Formula; Space group; Case; Functional; Remark; Result
4H-SiC; P63mc; interstitial Fe, 4H polytype, charge +2, atom: C with 4 Si at 1.92 to 1.95 Å and 1 Fe at 2.18 Å, 2.2 Å from the defect; DFT-r2SCAN; -; "ground-state Bader charge of C -2.54 e; shift in the QTAIM atomic charge of C from its value in the defect-free crystal 0.19 e"
pristine InP (110) facet; -; "C atom (bonded to 3 H and Si; one of 2 alike) of intact adsorbed SiMe2(NMe2)2, surface coverage 0.68 nm⁻²"; r2SCAN on r2SCAN+rVV10 geometries; -; "ground-state Bader charge of C -0.72 e; Bader charge on C in the core-hole state, including the charge of the hole -1.41 e; screening electrons gained by the adsorbate with the core hole (Bader count, which overstates charge transfer) 0.13; difference between the highest and lowest initial-state C 1s shifts of like atoms 0.14 eV"
bare Al(111) surface; -; C atom (bonded to H, O and 2 C) of intact adsorbed iPrOH, surface coverage 0.91 nm⁻²; r2SCAN on r2SCAN+rVV10 geometries; the hole is probably overscreened in this small cell; "Bader charge on C in the core-hole state, including the charge of the hole -0.67 e; screening electrons gained by the adsorbate with the core hole (Bader count, which overstates charge transfer) 0.49"
clean (001)-oriented C54 TiSi2 surface; -; "C atom (in C6H18HfN3; bonded to 3 H and N; C-N 1.47 Å; one of 5 alike) of reacted HfCp(NMe2)3 (split into C6H18HfN3 (on Si and Ti) and C5H5 (on Ti)), surface coverage 0.64 nm⁻²"; r2SCAN on r2SCAN+rVV10 geometries; "the thin slab distorts; the surface is metastable, as it has a lower form; other products may be lower"; "ground-state Bader charge of C 0.31 e; Bader charge on C in the core-hole state, including the charge of the hole -0.83 e; screening electrons gained by the adsorbate with the core hole (Bader count, which overstates charge transfer) 0.57; difference between the highest and lowest initial-state C 1s shifts of like atoms 0.27 eV"
GaN(10-10) slab with each top Ga terminated by a single OH and each top N by a single H; -; "C atom (in C3H9Si; bonded to 3 H and Si; one of 3 alike) of reacted SiMe3Cl (split into C3H10OSi (with OH from the slab, with no bond to the surface) and Cl (on Ga)), surface coverage 1.01 nm⁻²"; r2SCAN on r2SCAN+rVV10 geometries; other products may be lower; "ground-state Bader charge of C -0.73 e; Bader charge on C in the core-hole state, including the charge of the hole -1.41 e; screening electrons gained by the adsorbate with the core hole (Bader count, which overstates charge transfer) 0.10; difference between the highest and lowest initial-state C 1s shifts of like atoms 0.08 eV"
bare TiN(100); -; "C atom (bonded to H, 2 C and Hf; one of 10 alike) of intact adsorbed HfCp2Cl2, coverage 0.86 per nm²"; r2SCAN on r2SCAN+rVV10 geometries; -; "ground-state Bader charge of C -0.26 e; difference between the highest and lowest initial-state C 1s shifts of like atoms 0.28 eV"
amorphous HfO2 with 6.7 F per nm²; -; C atom (bonded to 3 H and C) of intact adsorbed EtSH, coverage 0.84 per nm²; r2SCAN on r2SCAN+rVV10 geometries; "one small patch, and a learned potential made the glass; the surface is metastable, as it has a lower form"; "ground-state Bader charge of C 0.02 e; Bader charge on C in the core-hole state, including the charge of the hole -1.11 e; screening electrons gained by the adsorbate with the core hole (Bader count, which overstates charge transfer) 0.07"
hydroxylated (001) surface of anatase TiO2 with 4.7 terminal OH groups per nm²; -; "C atom (bonded to 2 H and 2 C; one of 2 alike) of intact adsorbed BuOH, surface coverage 0.78 nm⁻²"; r2SCAN on r2SCAN+rVV10 geometries; the real surface's full reconstruction is left out; "ground-state Bader charge of C 0.07 e; Bader charge on C in the core-hole state, including the charge of the hole -1.04 e; screening electrons gained by the adsorbate with the core hole (Bader count, which overstates charge transfer) 0.07"
hydroxylated wurtzite ZnO(10-10) with 3.0 terminal OH, 3.0 bridging OH and 3.0 H2O per nm²; -; "C atom (in C2H3O2; bonded to 2 O and C) of reacted acetic acid (split into C2H3O2 (on Zn) and H (on O)), surface coverage 0.75 nm⁻²"; r2SCAN on r2SCAN+rVV10 geometries; "other products may be lower; less sure, as electrons probably drifted into a level that the hole pulls down"; "Bader charge on C in the core-hole state, including the charge of the hole 0.45 e; screening electrons gained by the adsorbate with the core hole (Bader count, which overstates charge transfer) 0.27"
α-cristobalite SiO2(101) slab terminated by 2.4 Me3SiO and 2.4 OH groups per nm² of surface; -; "surface C atom (bonded to 3 H, and to C of the adsorbate; 2.0 Å above the adsorbate-free surface's top heavy atom) beside reacted NiCp2 (turned into C11H13Ni (with CH3 from the slab, on Si)), surface coverage 0.61 nm⁻²"; r2SCAN on r2SCAN+rVV10 geometries; "one of several forms of this termination; other products may be lower"; "ground-state Bader charge of C -0.01 e; Bader charge on C in the core-hole state, including the charge of the hole -1.10 e"
pristine AlN (10-10) facet; -; "C atom (in C9H17HfN2; bonded to H, 2 C and Hf; one of 5 alike) of reacted HfCp(NMe2)3 (split into C9H17HfN2 (on Al and N) and C2H6N (on Al)), surface coverage 0.59 nm⁻²"; r2SCAN on r2SCAN+rVV10 geometries; other products may be lower; "ground-state Bader charge of C -0.25 e; Bader charge on C in the core-hole state, including the charge of the hole -1.29 e; screening electrons gained by the adsorbate with the core hole (Bader count, which overstates charge transfer) 0.23; difference between the highest and lowest initial-state C 1s shifts of like atoms 0.20 eV"
Ru(0001) with 1 ML of H in fcc sites; -; "C atom (in C12H33HfN4, which has no bond to the surface; bonded to 3 H and N; C-N 1.45 Å; one of 3 alike) of reacted Hf(NEtMe)4 (turned into C12H33HfN4 (with H from the slab, with no bond to the surface)), surface coverage 0.63 nm⁻²"; r2SCAN on r2SCAN+rVV10 geometries; "other products may be lower; the hole is probably overscreened in this small cell; a charge-transfer final state, so the main line may lie higher"; "Bader charge on C in the core-hole state, including the charge of the hole -0.82 e; screening electrons gained by the adsorbate with the core hole (Bader count, which overstates charge transfer) 0.63"